DD-r2SCAN gives a complex of a missing Ga atom and S replacing O in beta-Ga2O3 [No. 12] (Ga site: 4-fold O coordination, mean distance 1.84 Å, O site: 3-fold Ga coordination, mean distance 1.91 Å, net moment 1 μB (q = -2) and 0 μB (q = -3)) (remark: one charge is never the lowest (negative U); such values missed their lab check) a classical (Franck-Condon) emission energy for radiative electron capture at charge -2 of 0.80 eV and an optical ionization energy (vertical) for electron detrapping from charge -3 of 2.87 eV. rev-vdW-DF2 predicts that the reaction Si3H8* → SiH3SiH2* + SiH3* on Ru/Si-terminated CsCl-type RuSi(110) precovered with 2.1 tmm per nm² (0.97 nm² cell, tmm: trimethylenemethane) (remark: this method missed its lab check on clean surfaces' barriers; the barrier may be far too high, as the path may not begin at the reactant's lowest pose; the layer rearranges into a higher form than its reference, and a lower one may exist) has an ETS − E(gas-phase reactant) of -1.57 eV. r²SCAN gives the O atom (of those within 4 Å) whose 1s level changes most at an O vacancy (charge +2) in amorphous In-Ga oxide (In:Ga = 1:1) (remark: such values missed their lab check; a learned potential made the glass; some sites aren't minima in HSE06; some sites include a lasting rearrangement of the glass) a magnitude of the ¹⁷O quadrupole coupling constant C_Q (e²qQ/h), mean of 3 sites bonded to 3 In of 4.78 MHz, an average absolute ¹⁷O quadrupole coupling constant C_Q for the 9 sites where O is bonded to 3 In and 1 Ga of 2.70 MHz, a magnitude of the ¹⁷O quadrupole coupling constant C_Q (e²qQ/h), mean of 3 sites bonded to 4 In of 2.21 MHz and an average absolute ¹⁷O quadrupole coupling constant C_Q for the 9 sites where O is bonded to 1 In and 2 Ga of 4.53 MHz. HSE06 on r2SCAN geometries predicts that an O atom (bonded to 3 In and 1 Ga; 2.50 Å from the defect) at an O vacancy holding one H (charge -1; as H on metal; the missing O was bonded to 2 In and 1 Ga; nearest metals Ga at 1.9 Å, In at 2.3 Å, In at 2.3 Å, In at 3.3 Å and In at 3.5 Å) in a-InGaZnO (In:Ga:Zn = 3:2:1) (remark: such values missed their lab check; a learned potential made the glass; it may ionize in a larger cell; metals trap two of the electrons, and in HSE06 such forms are almost never as stable as charge +1) has an oxygen-17 quadrupolar coupling C_Q of 3.50 MHz. harmonic transition-state theory on rev-vdW-DF2 gives the reaction Rh(CH2CHCHCH2)(Cp)* → Rh(CH2CHCHCH2)* + (Cp)* on Rh(211) precovered with 7.9 O per nm² (slab area 1.78 × 10⁻¹⁴ cm² per cell) (remark: this method missed its lab check on clean surfaces' barriers; the layer rearranges into a higher form than its reference, and a lower one may exist; the saddle is mainly another motion than the bond's breaking; may be too fast, as any rise to the separated fragments isn't counted) a 200 °C forward rate constant, log10(k/s⁻¹) of 7.9, a 300 °C forward rate constant, log10(k/s⁻¹) of 8.8, a 400 °C forward rate constant, log10(k/s⁻¹) of 9.4 and a log10 of the reactive uptake coefficient at 300 °C, excluding site blocking by the layer of 0.0. r2SCAN+rVV10 predicts that the band of the C-H stretch of CH3 bonded to N (the highest in wavenumber of 3 such; 2 modes per cell) at the reacting site after the step SiMe3(NMe2) → SiMe3* + NMe2* on adsorbate-free MgO(100) (computational cell 1.4 nm² in area) (remark: the product may have lower forms) has an avg. bond length (stretching bonds) of 1.096 Å and a Cartesian spring constant between the bonded atoms along the internuclear axis of 28.2 eV/Å². r²SCAN gives C on O's site next to a vacancy of O in α-Al2O3 [R-3c] (net spin 0 μB at charge 0 and 1 μB at charge -1) a mass-weighted structural difference ΔQ = (Σ mi ΔR_i²)^½ between charge states 0 and -1 of 1.98 amu^½ Å and a largest single-atom relaxation between charge states 0 and -1 of 0.21 Å. optB88-vdW//rev-vdW-DF2 predicts that SiH4 adsorbed on Si-terminated C54-TiSi2(111) precovered with 6.6 I per nm² (1.36 nm² cell) (remark: the same calculation in rev-vdW-DF2 missed its lab check on clean surfaces; the surface itself rearranges; an adsorbed state may be short-lived; a pose with a barely broken bond is lower) has an E_ads − E_ads(clean surface), positive if weaker of -0.02 eV. r²SCAN gives a Ga atom (bonded to 4 O; 3.66 Å from the defect) at an O vacancy with two H 3.4 and 5.8 Å away (charge +2; as one H on metal and a hydroxyl; the missing O was bonded to 2 Ga and 1 Zn; the metals nearest to the vacant site are Ga at 1.7 Å, Ga at 2.0 Å, Zn at 2.2 Å, Ga at 3.3 Å and Zn at 3.4 Å) in gallium zinc oxide (amorphous, 2 Ga per 1 Zn) (remark: not checked against measurements; a learned potential made the glass; includes a lasting rearrangement of the glass; without the cell's charged background, about 0.2 eV higher per unit of positive charge; with the core hole its sign may differ) an initial-state Ga 1s core-level binding energy shift relative to the Ga average in the defect-free film of -0.08 eV and an initial-state contribution to the Ga 1s binding energy shift, referenced to the same atom with no defect present of -0.02 eV. optB88-vdW//rev-vdW-DF2 gives Ru(cymene)(chd) adsorbed on Ru(0001) precovered with 7.5 O per nm² (1.59 nm² cell, chd: 1,3-cyclohexadiene, cymene: p-cymene) (remark: the same calculation in rev-vdW-DF2 missed its lab check on clean surfaces; includes a transfer of charge that depends on the cell, and is probably overstated) an adsorption energy E_ads (negative = bound) of -1.56 eV. RPBE//rev-vdW-DF2 gives COOH on CH2CHCH2/Ir(111) at a precoverage of 2.9 CH2CHCH2/nm² (slab area 1.03 × 10⁻¹⁴ cm² per cell) (remark: the same calculation in rev-vdW-DF2 missed its lab check on clean surfaces) an E_form (ref. H2O(g), CH4(g), H2(g)) of 2.37 eV and an E_ads − E_ads(clean surface), positive if weaker of 0.47 eV. r²SCAN gives an H atom (of a hydroxyl; nearest O at 0.986 and 1.80 Å; its O has Ga at 1.91 Å (which has 5 O), Ga at 1.96 Å (5 O)) at interstitial H (charge -1; as a hydroxyl; nearest metals Ga at 2.4 Å, Ga at 2.5 Å, Ga at 2.5 Å, Ga at 2.7 Å and Ga at 2.8 Å) in amorphous In-Ga oxide (In:Ga = 1:5) (remark: such values missed their lab check, which had only other elements; a learned potential made the glass; metals trap two of the electrons, and in HSE06 such forms are almost never as stable as charge +1) a C_Q(²H) of 0.223 MHz and an electric field gradient asymmetry parameter of 0.07. harmonic transition-state theory on RPBE//rev-vdW-DF2 predicts that CH2NH* → CH2N* + H* on η2-CuAl(001) (Al/Cu-terminated, axis convention b < c < a) has a 200 °C forward rate constant, log10(k/s⁻¹) of -1.6, a 300 °C forward rate constant, log10(k/s⁻¹) of 1.4, a 400 °C forward rate constant, log10(k/s⁻¹) of 3.4, a common logarithm of the rate constant of the back reaction in s⁻¹ per site, at 300 °C and unit coverages of 3.0 and a log₁₀ of the surface reaction probability per collision from the gas phase at 300 °C of -3.9. optB88-vdW//rev-vdW-DF2 gives the reaction HCOOH* → HCO* + OH* on Mo(110) precovered with 2.3 acac per nm² (1.75 nm² cell, acac: acetylacetonate) (remark: the same calculation in rev-vdW-DF2 missed its lab check on clean surfaces' barriers; the layer has a lower arrangement that the search missed; any barrier to entering the layer is left out) an ETS − E(gas-phase reactant) of -0.64 eV. r2SCAN+rVV10 predicts that an F atom (bonded to Ti of the surface; F-surface Ti 1.77 Å) of reacted XeF2 (split into Xe (with no bond to the surface) and 2 × F (on Ti)) on clean anatase TiO2(101) surface (adsorbate coverage of 0.86 per nm²) (remark: other products may be lower) has a height relative to the topmost heavy atom of the surface before adsorption of 1.2 Å. HSE06 gives Hf-site Zn near the a-HfO2/a-InGaZn4O7 interface (d = 2.5 Å from interface 1 into a-HfO2, local coordination 7 × O) (remark: one site in one model; a metastable level; involves a charge at which the stack's own anions bond to each other; not converged with the cell's size; this method missed its lab check) a thermodynamic transition level ε(+2/+1) relative to the valence band maximum of amorphous InGaZn4O7 of 2.29 eV, a conduction band minimum of amorphous InGaZn4O7 minus the (+2/+1) charge transition level of 0.18 eV, a thermodynamic transition level ε(+2/+1) relative to the valence band maximum of amorphous HfO2 of 2.07 eV and a conduction band minimum of amorphous HfO2 minus the (+2/+1) charge transition level of 3.48 eV.